Calculated properties

Task: estimate the r2SCAN+U result for calcium lanthanum chromium oxide (CaLa2CrO6) (space group P-1).
Answer: bulk modulus 145 GPa

Task: estimate the r2SCAN+rVV10 result for the La-Ni-Rh-Bi compound La2NiRhBi4 (space group P-4m2).
Answer: width of hyperbolic range 0.00 eV and mean interband ε2 from 800 to 2500 nm 36